We ran r2SCAN+rVV10 on Mg2Cr2S5 (C2/m) (remark: the magnetic order is undecided) and found that its site magnetic moment (max.) is 2.80 Bohr magnetons, its saturation magnetic polarisation J$_{s}$ is 0.43 T and its energetic preference for ferromagnetism over the lowest-lying alternative ordering is 0.0 meV per magnetic atom.